Computed values

[PBEsol on r2SCAN+rVV10 geometries] TiO₂ (anatase), (112) film, +2% epitaxial strain, C2/c phase, ideal anatase axes, a ≤ b (remark: not checked against measurements): a-axis Born effective charge averaged over the Ti atoms = 6.52 e, average Born dynamical charge of Ti along b = 6.52 e, mean Ti Born charge Z* parallel to the c axis = 5.75 e, a-axis Born effective charge averaged over the O atoms = -3.26 e, average Born dynamical charge of O along b = -3.26 e, mean O Born charge Z* parallel to the c axis = -2.88 e
[PBEsol on r2SCAN+rVV10 geometries] coherent, periodic (111) multilayer of perovskite-phase SrTiO₃ and CaTiO₃, 1 and 1 cation planes in turn, stress-free, space group Pmn21, pseudocubic axes a ≤ b ≤ c (remark: not checked against measurements): a-axis Born effective charge averaged over the Ti atoms = 7.13 e, average Born dynamical charge of Ti along b = 6.93 e, mean Ti Born charge Z* parallel to the c axis = 6.93 e, a-axis Born effective charge averaged over the O atoms = -3.20 e, average Born dynamical charge of O along b = -3.15 e, mean O Born charge Z* parallel to the c axis = -3.15 e
[PBEsol on r2SCAN+rVV10 geometries] rutile TiO₂, (101)-oriented film, in-plane lattice fixed to that of WO₂, space group P1, axes as in undistorted rutile (remark: not checked against measurements): a-axis Born effective charge averaged over the Ti atoms = 5.06 e, average Born dynamical charge of Ti along b = 5.39 e, mean Ti Born charge Z* parallel to the c axis = 7.36 e, a-axis Born effective charge averaged over the O atoms = -2.53 e, average Born dynamical charge of O along b = -2.70 e, mean O Born charge Z* parallel to the c axis = -3.68 e